First-principles data

When tellurium-doped GaSb (F-43m) with a dopant concentration of 5.5×10²⁰ atoms/cm³ (3.12% of the antimony replaced) (periodic array of neutral dopants, at the undoped r2SCAN+rVV10 lattice, no spin-orbit coupling) is calculated with LAK on r²SCAN geometries (remark: the same calculation in HSE06 missed its lab check), the theoretical bandgap shift of the undoped host with the same number of added electrons and a uniform compensating background is -0.005 eV.

When a single Pt adatom at a B step (with a triangular microfacet) of Ir(111) is calculated with transition-state theory on RPBE with r²SCAN+rVV10's prefactor (remark: the same calculation in r2SCAN+rVV10 missed its lab check on barriers), the single-path rate of adatom descent at the step via the hopping mechanism at 25 °C is 390000 s⁻¹, the single-path rate of adatom descent at the step via the hopping mechanism at 100 °C is 8.3e+06 s⁻¹, the single-path rate of adatom descent at the step via the hopping mechanism at 250 °C is 2.7e+08 s⁻¹ and the single-path rate of adatom descent at the step via the hopping mechanism at 400 °C is 1.8e+09 s⁻¹.

We ran G0W0@ωB97X-D3(BJ)//ωB97X-D3(BJ) on gaseous SbCl2(OMe) (name: dichloro(methoxo)antimony) (remark: not checked against measurements) and found that its IE of occupied level 14, numbered from the top with degenerate levels merged is 24.7 eV, its IE of occupied level 15, numbered from the top with degenerate levels merged is 25.5 eV and its IE of occupied level 16, numbered from the top with degenerate levels merged is 31.0 eV.

When the transition state of the gas-phase ligand exchange Ti(CH3CH(CH3)O)4 + Si2H6 → TiH(CH3CH(CH3)O)3 + CH3CH(CH3)OSiH2SiH3 (singlet path) is calculated with ωB97X-D3(BJ), the imaginary-mode wavenumber (magnitude) is 153 cm⁻¹, the length of the extra titanium-silicon bond connecting the two reaction partners is 2.94 Å, the Ti–Si Mayer BO (additional inter-reactant bond) is 0.14 and the sum of Hirshfeld atomic charges Σq over the fragment from reactant 1 is 0.19 e.

When the band of the bend of NH bonded to three Al (the 2nd highest in wavenumber of 4 such; one mode per cell) at the reacting site after the step N-H* + HfCl4 → N-HfCl3* + HCl on AlN(10-10), with one NH2 on each top Al and one H on each top N (0.9 nm² cell) is calculated with rev-vdW-DF2 (remark: the product may have lower forms), the ω_harm is 1001 cm⁻¹.

When the reaction Hf* + 4 F* + 4 SiH4(g) → Hf vacancy + HfH4(g) + 4 SiH3F(g) at a top Hf atom (originally bonded to 6 F) on non-crystalline HfF4 (1.39 nm² cell) is calculated with rev-vdW-DF2//r²SCAN+rVV10 (remark: r2SCAN+rVV10 missed its lab check on which materials etch; one site of one small amorphous model), the overall reaction energy, normalised to the number of atoms removed is 7.24 eV.

We ran HISS on F on O's site next to a vacancy of Ga in β-Ga2O3 (C2/m) (on the Ga site with 4 O neighbours at a mean 1.84 Å and the O site with 3 Ga neighbours at a mean 1.91 Å, net spin 1 μB at charge -1 and 0 μB at charge -2, in a metastable form at charge -1) (remark: such values missed their lab check) and found that its E_rel (q = -1, from the q = -2 geometry) is 1.43 eV, its electron–phonon coupling strength (Huang–Rhys factor) in charge state -1, from the geometry of charge state -2 is 35, its effective phonon energy at charge -1, -1/-2 configuration coordinate is 36 meV, its E_rel (q = -2, from the q = -1 geometry) is 1.53 eV, its electron–phonon coupling strength (Huang–Rhys factor) in charge state -2, from the geometry of charge state -1 is 34 and its effective phonon energy at charge -2, -1/-2 configuration coordinate is 40 meV.

When the Si adatom on Si-terminated MnP-type PdSi(001) (ideal cut, lowest-energy termination) is calculated with r2SCAN meta-GGA (remark: not checked against measurements; its lowest form is Si vacancy plus 2 × Si adatom; a lower path may exist; a lower form of the defect may exist; may depend on the cell's size; this ideal face wouldn't be stable in equilibrium), the imaginary frequency of the transition state for diffusion along [010] (absolute value) is 2.6 THz.